We ran EAM (force field) on the Ti-Pd-Cu compound TiPd₅Cu₂ in I4/mmm, tetragonal (remark: without LO-TO splitting) and found that its maximum zone-center phonon frequency (no LO-TO splitting) is 253 cm⁻¹.